We ran r2SCAN on AlGa$_{4}$P$_{2}$As$_{3}$ (space group Cm, #8) and found that its computed E$_{gap}$ is 1.58 eV. When the Pd$_{2}$Bi (10-10) surface (space group P-62m, #189) (13.3 Å thick film) is calculated with HSE06, the computed E$_{gap}$ is 0.00 eV. When bulk Pd2Bi (phase not stated) is measured, the band gap is 0 eV (a metal, no gap).